| Crystal | Case | Theory | Remark | Base-10 logarithm of the reverse rate coefficient in s⁻¹ at 250 °C | log10 of the reaction probability at 250 °C |
|---|---|---|---|---|---|
| bare Cu(100) | reaction Ru(EtCp)2 → C14H17Ru* + H* (by C-H scission; Ru(EtCp)2 = bis(ethylcyclopentadienyl)ruthenium) at a full inhibitor layer of (dimethylamino)trimethylsilane (bound by SiMe3(NMe2) → SiC5H14N* + ½ H2; 2.0 per nm²), 1.01 nm² cell, gas at 10 Pa | transition-state theory on r²SCAN+rVV10 | not checked against measurements; with estimated vibrations | 7.4 | -14.8 |